Cu2O, doped with 10^15 cm⁻³ N, grown at 650 °C with anion share 0; our DFT code (r2SCAN) (remark: in holes, at the solubility limit); log10 of the doping limit in cm⁻³ 19.27
Pr2Co2B2Cl [P-4m2]; DFT (r2SCAN); heat of formation -0.83 eV per atom
Cr³⁺:Cs2LiInF6; our DFT code and PySCF (periodic CASCI); ²E level 1.938 eV; ⁴A_2 → ⁴T_2 absorption energy 1.860 eV; luminescence energy 1.286 eV
La2RhIr [Fm-3m], (111) slab, different surface termination; r2SCAN+rVV10; γ_surf 1.07 J/m^2